[MEAM (force field)] tetragonal Fe2 Mn1 Ni2 (P4/mmm): elastic constant C44 = 70.83 GPa
[PBE] monoclinic Al1 B6 Sb7 (Cm), under uniaxial strain of -1.2% in the [100] direction: a-axis length = 16.56 Å, b = 3.825 Å, cell length c = 9.400 Å, density ρ = 5.667 g/cm³, avg. NN distance rNN = 2.312 Å, smallest first-neighbour distance of antimony = 2.288 Å
[PBE+D3(BJ)] trigonal Mo2 O8 Zr1 (P-3m1), (0001)-plane biaxial strain: -1.5% (remark: without LO-TO splitting): maximum zone-center phonon frequency (no LO-TO splitting) = 999 cm⁻¹
[AM05] high quartz (SiO2): formation energy per atom = -2.73 eV per atom [experimental value: SiO2 (alpha quartz, P3121): formation enthalpy -910.94 kJ/mol]